GGA-PBEsol gives monoclinic GaIn3Ca2Te8 [Pm] ((010)-plane biaxial strain: +3.6%, cell clamped out of plane) a calculated energy gap of 0.69 eV. GGA-PBEsol predicts that tetragonal ordered FeSi0.5Ge0.5 [P4/mmm] has a mean atomic volume of 10.9 Å³/atom.